| Crystal | System | Method | Remark | Reaction energy of the ligand's uptake [eV] |
|---|---|---|---|---|
| clean α-Al$_{2}$O$_{3}$(0001) | reaction Al(OiPr)* + iPrOH(g) → Al(OiPr)2* + H* (on O) at a top Al atom (originally bonded to 3 O), simulation cell with a 1.37 nm² cross-section parallel to the surface | RPBE//r2SCAN+rVV10 | not checked against measurements | -1.43 |